DFT results

We ran DFT-LDA on L12 Ti3Al (remark: doubtful: it includes the strain energy of another functional's geometry) and found that its enthalpy of mixing ΔH_mix with respect to pure Fm-3m aluminum and Fm-3m titanium is -324.1 meV/atom. We ran DFT-LDA on γ-TiAl (space group P4/mmm) (remark: doubtful: it includes the strain energy of another functional's geometry) and found that its enthalpy of mixing ΔH_mix with respect to pure Fm-3m aluminum and Fm-3m titanium is -450.4 meV/atom.